DFT results

Crystal  Space group  System  Theory  Result
Mg₂AuAg  Fm3̄m  -  LDA  density of states within about 0.2 eV of the Fermi energy 0.261 states/eV per atom; average Fermi velocity 12.94 10⁵ m/s
Ga3NPSb  P3m1  +0.75% shear strain between [0001] and [11-20]  MGGAC  density of states within about 0.2 eV of the Fermi energy 0.130 states/eV per atom
TiPt8  I4/mmm  -  HSE06  density of states within about 0.2 eV of the Fermi energy 0.730 states/eV per atom
Sc₂RuIr  Fm3̄m  using the Sc₂RuCo cell parameters  TPSS  density of states within about 0.2 eV of the Fermi energy 0.410 states/eV per atom; average Fermi velocity 7.985 10⁵ m/s
BaAs₂InS₄  I222  using the BaAu₂InS₄ cell parameters  PBEsol  density of states within about 0.2 eV of the Fermi energy 0.234 states/eV per atom
ordered Zr₂.₅Ti₀.₅Sn  I4/mmm  under +3% shear between [001] and [110]  LDA  density of states within about 0.2 eV of the Fermi energy 1.191 states/eV per atom; elastic strain energy 4.119 meV atom⁻¹; shear stress τ 2.142 GPa
Mg₂Y₂Au₂AgZn  P4̄m2  using the Mg₂Sc₂Au₂AgZn cell parameters  HSEsol  density of states within about 0.2 eV of the Fermi energy 0.444 states/eV per atom
ScIn2Te2S2  Cm  -  HISS  density of states within about 0.2 eV of the Fermi energy 0.277 states/eV per atom
SrAlSi  P4/nmm  -  N12  density of states within about 0.2 eV of the Fermi energy 0.636 states/eV per atom
Y₂PtPd  Fm3̄m  -  r²SCAN  density of states within about 0.2 eV of the Fermi energy 0.536 states/eV per atom; average Fermi velocity 7.021 10⁵ m/s; direction-averaged Drude plasma frequency 6.014 eV; ρ0λ averaged over transport directions 10.20 10⁻¹⁶ Ω m²
ordered WGe₀.₅Si₁.₅  P4mm  -  r²SCAN+SOC  density of states within about 0.2 eV of the Fermi energy 0.086 states/eV per atom
δ-AuSn  P63/mmc  +0.5% uniaxial strain along [11-20]  LDA (VWN)  density of states within about 0.2 eV of the Fermi energy 0.330 states/eV per atom; average Fermi velocity 11.35 10⁵ m/s
NbAl3  P4/mmm  -  OFR2  density of states within about 0.2 eV of the Fermi energy 0.438 states/eV per atom; average Fermi velocity 5.751 10⁵ m/s
IrCu3Al2  Cmmm  -  r²SCAN  density of states within about 0.2 eV of the Fermi energy 0.418 states/eV per atom
MoRuHg  I4mm  -  PBEsol  density of states within about 0.2 eV of the Fermi energy 0.765 states/eV per atom; average Fermi velocity 4.135 10⁵ m/s; G_VRH 79.49 GPa; polycrystalline Young's modulus (Hill) 206.9 GPa; elastic modulus C11 308.8 GPa; elastic modulus C12 92.69 GPa
Ir₃Pb₂Al  P4/mmm  using the Ir₃Ga₂Al cell parameters  r²SCAN+SOC  density of states within about 0.2 eV of the Fermi energy 0.729 states/eV per atom